Computed values

| Crystal | Case | Theory | Remark | Result |
|---|---|---|---|---|
| homogeneous gas reaction in which MoF5 and Al(CH3)2Cl swap ligands to yield MoClF4 and Al(CH3)2F | - | collision theory for hard spheres 5 Å across | not checked against measurements; no saddle was found, and the real rate may be far lower; the pair may be trapped as a complex | log10 of an upper bound on the rate constant in cm³ molecule⁻¹ s⁻¹ (100 °C, high-pressure limit) -9.6; log10 of an upper bound on the rate constant in cm³ molecule⁻¹ s⁻¹ (200 °C, high-pressure limit) -9.5; log10 of an upper bound on the rate constant in cm³ molecule⁻¹ s⁻¹ (300 °C, high-pressure limit) -9.5; log10 of an upper bound on the rate constant in cm³ molecule⁻¹ s⁻¹ (400 °C, high-pressure limit) -9.4 |
| Mo (110), bare | MoOCl4 adsorbed on a full inhibitor layer of acetylacetone (enol) (bound by Hacac → C5H7O2* + ½ H2; 3.3 per nm²), less one molecule per cell,, cell footprint 1.54 nm² | transition-state theory on r2SCAN+rVV10 | not checked against measurements; with estimated vibrations | Arrhenius activation energy of molecular desorption (400 °C) 4.25 eV; log10 of the prefactor of molecular desorption in s⁻¹ (400 °C) 17.6; log10 of the rate constant of molecular desorption in s⁻¹ (250 °C) -23.4; log10 of the rate constant of molecular desorption in s⁻¹ (400 °C) -14.3; log10 of the rate constant of molecular desorption in s⁻¹ (550 °C) -8.5 |
| transition state in the aqueous cleavage of the Sn-O bond of Sn(OH)3-OZn(OH)(H2O)2 (a cluster model of an oxide of In, Ga, Zn or Sn, such as IGZO or ITO) by OH⁻ | 3 further explicit waters, etchant at 1 mol/L, hydrolysis; at this point: Sn-O breaks | B3LYP-D4/C-PCM | - | Sn-O distance (bond to the leaving group) 3.140 Å; magnitude of the imaginary frequency 93 cm-1 |
| gaseous Mo(cod)(CO) | name: carbonyl(1,5-cyclooctadiene)molybdenum | ωB97M-V//ωB97X-D3(BJ) | not checked against measurements | vertical ionization energy 6.17 eV; adiabatic ionization energy 5.73 eV; vertical electron affinity 0.21 eV; adiabatic electron affinity 0.88 eV; anion vertical detachment energy 1.37 eV |
| aqueous-phase scission of the silicon–tin bond in SiH2(OH)-SnH3 (a molecular model for SiGeSn) by HF | plus 3 explicit H2O, etchant conc. 1 M, proceeding directly with no adduct on a path other than the lowest found | DLPNO-CCSD(T)/CBS//B3LYP-D4 plus ωB97M-V/SMD solvation | this method missed its lab check | Gibbs energy barrier at 25 °C (largest rise from the reactants or any minimum reached first) 69.6 kJ/mol |
| sapphire (aluminum oxide) | C_O defect, charge +3, spin 1/2, about C1 symmetry, nucleus: O with 4 Al at 1.85 to 1.97 Å, 2.52 Å from the atom with the most spin | HSE | - | net p spin on the atom (in its PAW sphere) 0.035 electrons |
| wurtzite AlN with Be on 12.5% of the cation sites and Si on 12.5% of the cation sites | stress-free, one quasi-random Al36Be6Si6N48 cell | r2SCAN+rVV10 | - | mean Born effective charge of N (perpendicular to c) -2.52 e; mean Born effective charge of N (along c) -2.67 e |
| wurtzite aluminum nitride | C_i defect, charge +2, C3v symmetry, atom: the defect's C, with 1 N and 1 Al as neighbours | r²SCAN | - | on-site force constant (stiffest axis, with all other atoms held) 105.2 eV/Å²; on-site force constant (middle axis, with all other atoms held) 6.14 eV/Å²; on-site force constant (softest axis, with all other atoms held) 6.10 eV/Å² |